Compound	Space group	Case	Method	Remark	Formation enthalpy [eV]
NiSbO2	C2221	neutral Ni-on-Sb antisite, 32-atom cell, from the pure elements	r2SCAN+rVV10	doubtful: it includes the strain energy of another functional's geometry	0.84